Calculated properties

| Formula | Space group | Case | Method | Remark | Result |
|---|---|---|---|---|---|
| zirconium selenide ZrSe | I41md | - | r²SCAN | - | bulk modulus 127 GPa |
| HTeO3 (100) surface | Pna21 | different surface termination | r2SCAN+D4 | may be polar | surface energy 0.91 J/m² |
| rhodium vanadium oxide RhVO4 | Cmcm | - | HSE06 | - | calculated least direct gap 2.40 eV; density 5.03 g/cm³; energy above competing phases -52 meV/atom |
| CuCaNaSiC6 (0001) surface | P3m1 | - | r²SCAN | on the Na side of (0001), nearest to Na and Si | barrier to splitting gaseous H2 in r2SCAN 0.66 eV; transition-state energy for splitting H2 in r2SCAN 0.66 eV; energy of H2's fragments side by side in r2SCAN 0.59 eV |
| magnesium nickel oxide Mg3Ni4O8 | R-3m | - | r2SCAN+U | - | largest atomic moment 1.70 μB; magnetisation 0.00 T; lead of parallel spins over the best other order -2 meV per magnetic atom |
| magnesium beryllium telluride Mg2BeTe3 | Cmc21 | carriers: holes | HSE06 | - | hole mass in HSE06, in the lightest direction 0.74 mₑ; hole mass in HSE06, in the heaviest direction 0.89 mₑ; assured density-of-states mass of the holes in HSE06 0.97 mₑ; complexity factor of the holes in HSE06 1.3; assured complexity factor of the holes in HSE06 1.3; least vertical distance from the holes' band to the next, near its edge, in HSE06 0.01 eV |
| kesterite SnBeCu2S4 (101) surface | - | - | r²SCAN | may be polar | surface energy 0.59 J/m² |
| lanthanum molybdenum sulfide La2Mo6S9 | P-1 | - | r²SCAN | - | density 5.43 g/cm³; energy above competing phases 5 meV/atom; cohesive energy 5.32 eV/atom |
| Li9B6As | P63/mcm | - | r2SCAN+rVV10 | - | density 1.71 g/cm³; energy above competing phases 62 meV/atom; cohesive energy 3.78 eV/atom; states at Fermi level 0.07 per eV per atom |
| MgBe2P2O8 | P21/c | - | r²SCAN | - | calculated band gap 6.43 eV |
| WB2S4 | P-6m2 | - | HSE06+D3 | - | formation energy -0.66 eV per atom |
| yttrium bismuth oxide Y9Bi5O5 | P4/n | - | r2SCAN+rVV10 | - | formation energy -2.34 eV per atom |